First-principles data

Q: What does r²SCAN+rVV10 give for the reaction Si-O + HBr → Si-Br + H-O of one molecule with one Si-O bond in organosilicate glass (SiCOH) in porous form (methyl:Si = 2:3, cell formula Si27C18O45H54) (one 1.64 Å bond screened for a low transition-state energy, first shell of attacked Si: 3 O and 1 C, of leaving O: 2 Si at 128° from the bond, results at the product geometry) (remark: the glass is a bond-switching model)?
A: The distance from the attacked Si to the leaving O is 3.23 Å, the distance from the attacked Si to the molecule's Br is 2.24 Å, the distance from the molecule's Br to the transferred H is 2.97 Å and the distance from the leaving O to the transferred H is 0.97 Å.

Task: estimate the r²SCAN+rVV10 result for the reaction Si-O + H2S → Si-SH + H-O of one molecule with one Si-O bond in non-crystalline SiO2 (final state, one representative site with initial d(Si–O) = 1.61 Å and ∠Si–O–Si = 158°, attacked Si neighbors 4 O, leaving O neighbors 2 Si) (remark: a learned potential made the glass).
Answer: distance from the attacked Si to the leaving O 3.32 Å, distance from the attacked Si to the molecule's S 2.13 Å, distance from the molecule's S to the transferred H 2.27 Å and distance from the leaving O to the transferred H 0.97 Å

Q: What does r²SCAN+rVV10 give for the reaction Si-O + H2O → Si-OH + H-O of one molecule with one Si-O bond in carbon-doped oxide (SiCOH) with one CH3 per Si (amorphous Si22C22O33H66 model) (in the activated complex formed at one typical bond 1.63 Å long, with 3 O and 1 C around the attacked silicon and 2 Si around the outgoing oxygen at 148° to the bond) (remark: the glass is a bond-switching model)?
A: The distance from the attacked Si to the leaving O is 1.93 Å, the distance from the attacked Si to the molecule's O is 1.84 Å, the distance from the molecule's O to the transferred H is 1.43 Å and the distance from the leaving O to the transferred H is 1.06 Å.